First-principles data

formula, space group, system, theory, remark, result
4H-silicon carbide, -, "scandium-beryllium pair (ScSi–BeSi), 4H structure, complex on a Si k-site and a second Si k-site, net charge 0, spin state S = 1/2, approximate point group C1", HSE06, -, total net spin on beryllium atoms 0.12 electrons; total net spin on carbon atoms 0.71 electrons; total net spin on scandium atoms 0.03 electrons; total net spin on silicon atoms 0.14 electrons
regular Si–Si bond with an extra S near the interface of SiO2 on Si0.5Ge0.5(001) strained to the silicon lattice, -, at a depth of 1.6 Å in the Si0.5Ge0.5 from interface 1, HSE06, one site in one model, "net spin magnetic moment in charge state 0 0.00 Bohr magnetons; S–Si bond length, the shortest bond of the S atom, in charge state 0 2.116 angstrom; IAO charge of the S atom, charge state 0 -0.44 e"
β-Si3N4(0001) surface with 6.0 NH2/nm² and 6.0 NH/nm², -, "reaction N-H* + [Cu(iPr-amd)]2 → N-Cu2(iPr-amd)* + HiPr-amd (first ligand exchange; iPr-amd = N,N'-diisopropylacetamidinato), 1.50 nm² surface cell", HSE06-D3(BJ)//r2SCAN+rVV10, r2SCAN+rVV10 missed its lab check on barriers; crowded by its periodic images, transition-state energy above the adsorbed reactants 0.87 eV; energy of the transition state with respect to the infinitely separated reactants -0.58 eV; E(TS) − E(adsorbed products) 0.24 eV
reaction Ru(C6H6)(tmm)* → Ru(C6H6)* + tmm* on Ru(0001) precovered with 10.1 H per nm², -, "1.59 nm² cell, tmm: trimethylenemethane", rev-vdW-DF2, "this method missed its lab check on clean surfaces' barriers; the barrier may be too high, as the path starts above the reactants' lowest state; the search may have missed a lower arrangement of the layer; the path may rise further; only an estimate, as no saddle converged", reaction barrier measured from the adsorbed reactant 0.81 eV
hexagonal lanthanum oxide, No. 164, "germanium incorporated on the lanthanum sublattice (GeLa), M_tot = 1 μ_B at q = 0, M_tot = 0 μ_B at q = -1, metastable state at q = -1", HISS, "one charge is never the lowest (negative U); one vibration describes it poorly; the host also self-traps holes; such barriers missed their lab check, and real ones can be far lower", "classical h⁺ capture barrier (CCD curve crossing, q_initial = -1) 0.86 eV; non-radiative hole-capture barrier by Marcus theory, starting from charge state -1 0.32 eV"
the reaction Si3H8* → SiH3SiH2SiH2* + H* on Ru/Si-terminated CsCl-type RuSi(110) precovered with 7.2 Cl per nm², -, 0.97 nm² cell, r2SCAN+rVV10//rev-vdW-DF2, "the same calculation in rev-vdW-DF2 missed its lab check on clean surfaces' barriers; the barrier may be too high, as the path starts above the reactants' lowest state; the saddle has no imaginary mode on a rigid slab; the surface itself rearranges; the layer rearranges into a higher form than its reference, and a lower one may exist; any barrier to entering the layer is left out; the saddle is mainly another motion than the bond's breaking", energy of the activated complex relative to the reactant in the gas phase -1.06 eV
interstitial F in amorphous In-Ga-Zn oxide (In:Ga:Zn = 5:1:6), -, -, HSE06 (relaxed in HSE06), a learned potential made the glass; not checked against measurements; a lower hop is often missed; one hop doesn't show how mobile it is, "standard deviation over sites of the lowest single-hop barrier for F migration, charge -1 0.49 eV"
tetragonal Ru2Al3, No. 139, "gallium diffusing by the vacancy mechanism, Ru-site substitutional–vacancy pair, vacancy also on the Ru site", optB86b-vdW on r2SCAN geometries, not checked against measurements, binding energy of the solute–vacancy pair (positive values mean binding) 0.44 eV
amorphous SiO_x network with stoichiometry x = 1.75 (represented by Si40O70), -, "reaction Si-Si + HBr → Si-Br + H-Si of one molecule with one Si-Si bond, averaged over 3 representative bonds", rev-vdW-DF2 on r2SCAN+rVV10 geometries, "barely checked against measurements; the glass is a bond-switching model; probably about 0.2 eV too low, to judge by coupled cluster on molecules; many such bonds gave no path", saddle-point energy (isolated molecule + pristine glass taken as zero) 2.15 eV; activation energy E_a from the lowest-energy pre-reaction state at the bond 1.49 eV
the gas-phase ion-pair formation e⁻ + Ge(MeCp)2 → Ge(MeCp)⁺ + MeCp⁻ + e⁻, -, -, B2GP-PLYP-D3(BJ)//ωB97X-D3(BJ), not checked against measurements, "E_th (thermochemical, 0 K) 6.07 eV"
hexagonal Ta2AlC, No. 194, gold incorporated on the tantalum sublattice (AuTa), PBEsol on r2SCAN geometries, not checked against measurements, heat of solution of gold (references: bulk Au and bulk Ta) 2.88 eV
gaseous Zn(OEt)2, -, name: diethoxozinc, binary-encounter-Bethe (BEB) theory on G0W0 levels//ωB97X-D3(BJ), not checked against measurements, electron-impact total ionization cross section (TICS) at 70 eV 17.6 Å²; electron-impact total ionization cross section (TICS) at 100 eV 17.7 Å²; electron-impact total ionization cross section (TICS) at 200 eV 15.0 Å²; electron-impact total ionization cross section (TICS) at 500 eV 9.40 Å²; electron-impact total ionization cross section (TICS) at 1000 eV 5.90 Å²
reaction SiH3CH3* → CH3* + SiH3* on Si-terminated tetragonal MoSi2(112) precovered with 8.1 Cl per nm², -, 1.24 nm² surface supercell, rev-vdW-DF2, "this method missed its lab check on clean surfaces' barriers; the surface itself rearranges; the layer rearranges into a higher form than its reference, and a lower one may exist; the layer has a lower arrangement that the search missed; may include a further rebuilding of the surface", reverse barrier referenced to the products adsorbed separately 1.65 eV
cleavage of the Si–H bond in the SiGe cluster model SiH(GeH3)(OH)-H by aqueous F⁻, -, "associative pathway, 3 additional explicit waters, etchant concentration 1 mol/L", ωB97M-V/SMD//B3LYP-D4, "this method missed its lab check; rough, as its top isn't a saddle", gas-phase electronic term ΔE‡_gas of the Gibbs energy of activation at 25 °C -43.8 kJ mol⁻¹; implicit-solvent correction to the activation free energy at 25 °C 65.8 kJ mol⁻¹; zero-point correction to the Gibbs free energy barrier at 25 °C 1.0 kJ mol⁻¹; ΔH_therm contribution to ΔG‡(25 °C) -5.3 kJ mol⁻¹; entropy term (-TΔS) of the free energy barrier at 25 °C 64.5 kJ mol⁻¹
"Ga,V co-doped antipolar orthorhombic Pbca ZrO2 with 3.12% Ga and 3.12% V on the cation sites", -, "zero stress, one Zr30GaVO64 special quasirandom structure (SQS)", r2SCAN+rVV10, -, "effective coordination of Ga atoms 5.7; d_mean(Ga), bond length 2.038 angstrom; effective coordination of Zr atoms 6.8; d_mean(Zr), bond length 2.146 angstrom; effective coordination of V atoms 5.0; d_mean(V), bond length 1.904 angstrom"
"rearranged fluorinated wurtzite ZnO(10-10) with surface F, after 2.2 O/nm² are each replaced by 2 F", -, "reaction O(surface) + 2 HF(g) → 2 F(surface) + H2O(g), surface unit cell of 1.34 nm²", HSE06//r2SCAN+rVV10, "not checked against measurements; a rebuilt layer, which a real surface needn't reach", ΔE_r averaged over coverage from 0 to this value -0.53 eV
cubic gallium nitride (GaN), No. 216, "shear plane (111), shear direction [1-10], remaining stresses zero", PBEsol, -, true stress in shear at 42% strain 14.8 GPa
α-cristobalite SiO2(101) with 4.9 single silanols per nm², -, "reaction O-TiBr3* + H2O → O-TiBr2(OH)* + HBr (co-reactant's ligand exchange; following O-H* + TiBr4 → O-TiBr3* + HBr; the grafted Ti is bonded to one O of the surface), 1.63 nm² cell", transition-state theory on r2SCAN+rVV10, this method missed its lab check on barriers; the products lie above the transition state, log_10 k(400 °C) for barrier crossing by the adsorbed reactant (k in s⁻¹) 6.5
gas-phase protolysis Mo(CH2CHCH2)Cp(CO)2 + (CH3)2NNH2 → Mo(CH3N(CH3)NH)Cp(CO)2 + CH3CHCH2, -, -, PW6B95-D3(BJ)//ωB97X-D3(BJ), the same calculation in ωB97M-V missed its lab check on activation energies, "ΔH‡ (298 K, singlet path, vs. separated reactants) 117.5 kJ mol⁻¹"
gaseous AlMe2(iPr-amd), -, "name: (N,N'-diisopropylacetamidinato)dimethylaluminium", B2GP-PLYP-D3(BJ)//ωB97X-D3(BJ), not checked against measurements, vertical ionization potential 7.86 eV; IE_ad 7.57 eV
CH4 on an otherwise clean Ni(100) surface, -, "undissociated, 1.04 molecules/nm²", r2SCAN+rVV10, -, shortest bond from adsorbate H to surface Ni 1.99 angstrom; largest change in C–H bond distance upon adsorption 0.024 angstrom
amorphous indium gallium zinc oxide with an atomic ratio of In:Ga:Zn = 4:1:1, -, "In atom (bonded to 6 O at 2.08 to 2.35 Å), undefected host, quenched structure no. 5", r2SCAN with semicore states, "such values missed their lab check, which had only other elements; a learned potential made the glass", nuclear quadrupole interaction constant C_Q(¹¹⁵In) 153 MHz
amorphous InGaZnO4 (cooled at 270 K/ps), -, "O atom (neighbours Ga at 1.96 Å (which has 5 O), Zn at 2.09 Å (6 O), In at 2.19 Å (6 O), In at 2.23 Å (6 O)), defect-free, quenched sample 7, 1 eV broadening, energy scale calibrated to ZnO's measured peak", r2SCAN with a full core hole, such values missed their lab check; a learned potential made the glass, O K-edge onset energy (σ = 0.25 Mb) 531.86 eV; center of mass of the O K-edge XAS spectrum between 528 and 548 eV 538.42 eV; energy of the 1st of 4 peaks in the oxygen K-edge X-ray absorption spectrum 533.9 eV; O K-edge absorption peak energy (2nd of 4 peaks) 537.7 eV; energy of the 3rd of 4 absorption maxima at the oxygen K edge 540.4 eV; energy position of peak 4 of 4 in the O K-edge X-ray absorption near-edge structure 547.0 eV
gallium phosphide (GaP), -, "vacancy-magnesium pair (VP–MgGa), charge -1, spin 1/2, about Cs symmetry, nucleus: Mg with 3 P at 2.52 to 2.55 Å, part of the defect, 3.28 Å from the atom with the most spin", DD-PBE0 on HSE06 geometries, the isotropic part lacks core polarization, A_iso(²⁵Mg) 1.08 MHz; anisotropic ²⁵Mg hyperfine coupling constant b (A∥ = a + 2b) -0.48 MHz